Calculated properties

LaBi3Fe4O12 (Pm)
functional: r2SCAN+U
effective electron mass at 10° to the c direction: 4.8 m_e
electron effective mass along b: 7.0 m_e
electron mass in a direction 10° away from the perpendicular to the b–c plane: 7.0 m_e

NASICON-type lithium indium phosphate (R-3)
functional: r2SCAN
in-plane electron effective mass m*_ab: 0.59 m_e
electron effective mass along c: 0.56 m_e

Li3YPu2Te6 (C2/m)
functional: r2SCAN+rVV10
electron effective mass along b: 12 m_e
conduction-band effective mass at 3° from the a axis: 24 m_e
conduction-band effective mass at 3° from the normal to the (001) plane: 49 m_e

Na2GdIO6 (P21/c)
functional: r2SCAN
electron effective mass along b: 0.71 m_e
conduction-band effective mass at 2° from the a axis: 0.76 m_e
conduction-band effective mass at 2° from the normal to the (001) plane: 0.84 m_e

PtS6Cl2 (P-1)
functional: r2SCAN+rVV10
electron effective mass m_e* at 14° to [1−1−1]: 0.55 m_e
electron effective mass m_e* at 11° to [11−1]: 2.1 m_e
electron effective mass m_e* at 21° to [101]: 5.9 m_e

Ba2LaInSe5 (Cmc21)
functional: r2SCAN+rVV10
electron m* (∥ a): 0.17 m_e
electron effective mass along c: 0.28 m_e
electron effective mass along b: 0.53 m_e

Sr3Sc2IrO9 (P-3m1)
functional: r2SCAN
in-plane electron effective mass m*_ab: 1.1 m_e

manganese dioxide (MnO2) (R-3m)
functional: r2SCAN+U+rVV10
in-plane electron effective mass m*_ab: 0.92 m_e
electron effective mass along c: 2.0 m_e